Computed values

SrFeN2 (Cmce); PET-OMat-S (machine-learned potential); volume 14.3 Å³ per atom
RbMg4Bi3 (P4/mmm, tetragonal), neutral Mg self-interstitial (Mg_i), calculated in a cell of 32 atoms; PBEsol+D3(BJ); computed gap between filled and empty levels 0.000 eV
Mg3Pt12Ge (P4/mmm), Mn substituting for Mg (site 1 of 2), 1 in 6; r2SCAN; density of states within about 0.4 eV of the Fermi level 0.662 states/eV per atom; spin polarisation near the Fermi level 3.21 %; net spin moment of the cell 3.903 μB; largest spin moment on one atom 4.122 μB
AuO(110) (P21/c, monoclinic), 7.8 Å thick layer; PBEsol; surface energy 1.04 J/m²